Simulation summary

With HSE06 on r²SCAN geometries, we obtain for a Zn atom (bonded to 4 O; 2.97 Å from the defect) at an O vacancy (charge +2; the missing O was bonded to 2 Ga and 1 Zn; nearest metals Ga at 1.8 Å, Ga at 2.0 Å, Zn at 2.3 Å, Zn at 3.0 Å and Zn at 3.7 Å) in amorphous InGaZnO4 of low density (5.24 g/cm³) (remark: such values missed their lab check; a learned potential made the glass; includes a lasting rearrangement of the glass) a ⁶⁷Zn quadrupolar coupling constant C_Q of 43.8 MHz.
Calculations on polar orthorhombic (Pca21) Hf$_{0.5}$Zr$_{0.5}$O$_{2}$ with Sc on 3.12% of the cation sites and Ta on 3.12% of the cation sites (no applied stress, random alloy modelled by one Hf$_{15}$Zr$_{15}$ScTaO$_{64}$ SQS, single-domain, axis convention: 1 the longest axis, 3 parallel to P on the fluorite-referenced branch) with LDA (remark: not checked against measurements) yield a 33 component of the piezoelectric stress tensor e of -1.60 C/m2, a 31 component of the piezoelectric stress tensor e of -1.29 C/m2, a 32 component of the piezoelectric stress tensor e of -1.52 C/m2, a 15 component of the piezoelectric stress tensor e of -0.19 C/m2 and a 24 component of the piezoelectric stress tensor e of 0.74 C/m2.
Calculations on a free-standing 1.69 nm diameter [110] nanowire of Ir [Fm-3m] (43 atoms per repeat, 300 K, current along the wire) with RPBE on rescaled r²SCAN geometries (remark: not checked against measurements; the k-mesh may miscount a channel) yield a ballistic Landauer conductance at μ − E$_{F}$ = -0.2 eV of 47.7 G₀, a ballistic Landauer conductance at μ − E$_{F}$ = -0.1 eV of 44.2 G₀, a ballistic Landauer conductance at μ − E$_{F}$ = +0.1 eV of 45.2 G₀ and a ballistic Landauer conductance at μ − E$_{F}$ = +0.2 eV of 40.8 G₀.
Calculations on CH$_{3}$ adlayer on Si-terminated NiSi$_{2}$(111) (supercell area of 1.15 nm²) with rev-vdW-DF2 yield a Φ at 0.9 adsorbates per nm² of 4.59 eV, an average net Bader charge on each adsorbate at 0.9 nm^-2 of -0.62 e, a Φ at 3.5 adsorbates per nm² of 4.28 eV, an average net Bader charge on each adsorbate at 3.5 nm^-2 of -0.63 e, a Φ at 5.2 adsorbates per nm² of 4.17 eV and an average net Bader charge on each adsorbate at 5.2 nm^-2 of -0.63 e.